Simulation summary

r2SCAN+rVV10 run on OH-terminated MgO(111) (initial bridging hydroxyl density 13.1 nm⁻²) with 6.6 OH/nm² exchanged for Cl, 0.92 nm² cell (remark: from a provisional projection) finished: mean ICOHP of the intact Mg–O back bonds before modification, for surface Mg bonded to 1 Cl of the added atoms = -1.42 eV, average Mg-O back-bond ICOHP after surface modification (unbroken bonds, surface Mg with 1 added Cl) = -1.42 eV
r2SCAN+rVV10 run on aminated monoclinic HfO2(001), with 3.8 bridging NH2 and 3.8 bridging OH per nm², after replacing 2.8 NH2 per nm² by Cl, 1.05 nm² cell (remark: a rebuilt layer, which a real surface needn't reach; from a provisional projection; the starting surface has a lower form) finished: mean ICOHP of the intact Hf–O back bonds before modification, for surface Hf bonded to 1 Cl of the added atoms = -5.20 eV, average Hf-O back-bond ICOHP after surface modification (unbroken bonds, surface Hf with 1 added Cl) = -4.99 eV